{"formula": "BaPtSb", "sg": "P-6m2", "case": "(0001) surface, slab: large", "xc": "the study of adsorption in BEEF-vdW (on RPBE's structures)", "σ(E_ads) of CO from the BEEF-vdW ensemble [eV]": 0.16}
{"formula": "C15 Mo₂Zr", "sg": "Fd-3m", "case": "(311) surface", "xc": "the study of adsorption in BEEF-vdW (on RPBE's structures)", "σ(E_ads) of CO from the BEEF-vdW ensemble [eV]": 0.22}